First-principles data

oxygen interstitial (O_i) in a-In-Ga-Zn-O with In:Ga:Zn = 2:3:1, at a site where it rests at charge 0 as a peroxide ion, with O bonded to Ga at 1.94 Å, In at 2.25 Å, Ga at 2.29 Å, and O bonded to In at 2.21 Å, In at 2.35 Å; DD-PBE0 (remark: a learned potential made the glass; not checked against measurements, and a related check on crystals missed; a single hole may be bound too weakly; one site in one model; a lower form of another sort isn't counted); effective correlation energy U: -1.15 eV
nitrogen substituting for oxygen in amorphous indium zinc oxide with In:Zn = 1:2, at an O site originally bonded to Zn at 1.93 Å, Zn at 2.07 Å, Zn at 2.07 Å, Zn at 2.15 Å, Zn at 2.16 Å; HISS (remark: a learned potential made the glass; not checked against measurements, and a related check on crystals missed; a single hole may be bound too weakly; one site in one model); effective correlation energy U: -0.42 eV
N on O's site in amorphous Ga-Zn oxide (Ga:Zn = 1:2), at an O site originally bonded to Ga at 1.85 Å, Zn at 1.97 Å, Zn at 2.02 Å, Zn at 2.12 Å; r²SCAN (remark: a learned potential made the glass; not checked against measurements, and a related check on crystals missed; a single hole may be bound too weakly; one site in one model); effective correlation energy U: 1.10 eV
N on O's site in amorphous In-Ga-Zn oxide (In:Ga:Zn = 3:1:1), at an O site originally bonded to In at 2.06 Å, In at 2.06 Å, In at 2.17 Å; HSE06 (relaxed in HSE06) (remark: a learned potential made the glass; not checked against measurements, and a related check on crystals missed; one site in one model); effective correlation energy U: 0.11 eV
O vacancy near the interface, SiO₂ on Si₃N₄, d = 1.5 Å from interface 1 into a-SiO₂, local coordination 2 × Si; TASK (remark: one site in one model; includes a wider rearrangement of the stack; the carrier is trapped on other atoms nearby; not converged with the cell's size; the same calculation in HSE06 missed its lab check); effective correlation energy U (charge +1): -2.05 eV
oxygen interstitial (O_i) in a-In-Ga-Zn-O with In:Ga:Zn = 1:4:1, peroxide site, bond lengths at q = 0: O(1)–Ga 1.92 Å, O(1)–Ga 1.95 Å, O(2)–Zn 2.07 Å, O(2)–In 2.25 Å; DD-PBE0 (remark: a learned potential made the glass; not checked against measurements, and a related check on crystals missed; a single hole may be bound too weakly; one site in one model); effective correlation energy U: -0.34 eV
interstitial hydrogen near the interface between amorphous HfO₂ and the underlying amorphous In₃GaZn₂O₈, 6.3 Å deep in the amorphous In₃GaZn₂O₈ measured from interface #1, number of bonds: 1 to O for charge +1 e, 2 to In for charge -1 e; HISS (remark: one site in one model; its depth differs with its charge; the same calculation in HSE06 missed its lab check); effective correlation energy U (charge 0): -4.25 eV
amorphous Ga₂O₃ containing an O_i defect, site that at defect charge 0 hosts a peroxo group, with two O–Ga bonds of 1.88 and 2.15 Å from one O and two of 1.98 and 2.08 Å from the other; HSE06 (relaxed in HSE06) (remark: a learned potential made the glass; not checked against measurements, and a related check on crystals missed; one site in one model); effective correlation energy U: -0.49 eV